r²SCAN predicts that an In interstitial defect (In$_{i}$) in C-type yttria (in the lowest-energy configuration along its migration path) (remark: not checked against measurements) has a relaxation volume for q = +1, E$_F$ at the VBM of 19.1 Å^3 and a ΔV$_{rel}$ (q = +1, E$_F$ = E$_C$) of 23.4 Å^3.

HSE gives an O–Zr defect pair (O$_{N}$–Zr$_{Al}$) in w-aluminum nitride (lowest-energy configuration for each charge state) (remark: not checked against measurements) a relaxation volume for q = +1, E$_F$ at the VBM of 8.0 Å^3, a ΔV$_{rel}$ (q = +1, E$_F$ = E$_C$) of 15.0 Å^3, a strain derivative of the defect formation energy, dE_f/dε, for biaxial tension in the (001) plane, q = +1, E$_F$ at the VBM of -153 meV/%, a strain derivative of the defect formation energy for uniaxial stress along [100] (tensile strain positive), charge state +1, E$_F$ at the VBM, minimum over defect orientations of -60 meV/% and an upper limit over orientations of the formation energy vs. tensile strain slope, uniaxial stress along [100], charge +1, Fermi energy at the valence band edge of -44 meV/%.

HSE predicts that an In interstitial defect (In$_{i}$) in wurtzite beryllia (in the lowest-energy configuration along its migration path) (remark: a rival form or path lies close; not checked against measurements) has a relaxation volume for q = +1, E$_F$ at the VBM of 26.3 Å^3 and a ΔV$_{rel}$ (q = +1, E$_F$ = E$_C$) of 34.3 Å^3.

HSE gives N on O's site next to Ta on Sn's site in rutile SnO2 (space group P42/mnm) (in its lowest form at each charge) (remark: the pair may not be bound; not checked against measurements) a relaxation volume for q = +1, E$_F$ at the VBM of 1.1 Å^3 and a ΔV$_{rel}$ (q = +1, E$_F$ = E$_C$) of 9.9 Å^3.